The (150) surface of AcPb3 in Cmcm was studied in r2SCAN, where its surface energy γ equals 0.6 J m⁻². Within r2SCAN, an Al5GaSc2(112) slab in No. 123 is found to have a surface energy γ of 1.3 J m⁻². Within r2SCAN, a MoTiC2(121) slab in No. 14 is found to have a surface energy γ of 1.4 J m⁻². a SnAl2GaKP4(11-20) slab in No. 186 was studied in r2SCAN+rVV10, where its surface energy γ equals 1.0 J m⁻². Within r2SCAN, a Be5CdSe6(40-1) slab in No. 4 is found to have a surface energy γ of 0.4 J m⁻². a Zn3Co(0001) slab in No. 194 was studied in r2SCAN, where its surface energy γ equals 1.1 J m⁻². Within r2SCAN+rVV10, the (0001) surface of GeSbAsTe in R3m is found to have a surface energy γ of 0.2 J m⁻². a TlZn10Hg(310) slab in No. 141 was studied in r2SCAN, where its surface energy γ equals 0.6 J m⁻². Within r2SCAN, a Sc9ZnN10(0001) slab in No. 160 is found to have a surface energy γ of 2.1 J m⁻². a NiP2(100) slab in No. 61 (spin polarisation off) was studied in r2SCAN, where its surface energy γ equals 1.0 J m⁻². Within r2SCAN, a Sn2SrO5(001) slab in No. 63 is found to have a surface energy γ of 1.1 J m⁻². a Zn4Si10O23F2(100) slab in No. 18 was studied in r2SCAN, where its surface energy γ equals 0.9 J m⁻². The (011) surface of NaLi3CuAgSb2 in Pmm2 was studied in r2SCAN+rVV10 (remark: may be polar), where its surface energy γ equals 0.6 J m⁻². Within r2SCAN, an Ir8NbLi(20-1) slab in No. 8 is found to have a surface energy γ of 2.5 J m⁻². Within r2SCAN, a chalcopyrite BeSiP2(211) slab is found to have a surface energy γ of 1.3 J m⁻². a chalcopyrite CdGeAs2(103) slab in No. 122 was studied in r2SCAN, where its surface energy γ equals 0.6 J m⁻². Within r2SCAN, the (10-10) surface of WP in P63/mmc is found to have a surface energy γ of 1.5 J m⁻². a CaO2(100) slab in No. 205 was studied in r2SCAN, where its surface energy γ equals 0.7 J m⁻². The (01-12) surface of CsW3Br3Cl4 in R3 was studied in r2SCAN, where its surface energy γ equals 0.1 J m⁻². Within r2SCAN, a WNb3(012) slab in No. 51 is found to have a surface energy γ of 2.8 J m⁻². Within r2SCAN+rVV10, a Be7Zn2HgTe10(21-1) slab in No. 5 is found to have a surface energy γ of 0.5 J m⁻². The (010) surface of Cd2InAsS2 in Cmc21 was studied in r2SCAN+rVV10, where its surface energy γ equals 0.6 J m⁻². Within r2SCAN+rVV10, a NbSr3O5(101) slab in No. 123 is found to have a surface energy γ of 1.1 J m⁻². a 4H-GaAs(21-30) slab was studied in r2SCAN+rVV10, where its surface energy γ equals 0.9 J m⁻². As measured, GaAs (F-43m) has a surface energy of 0.76 J/m² ((110) face, fracture surface energy).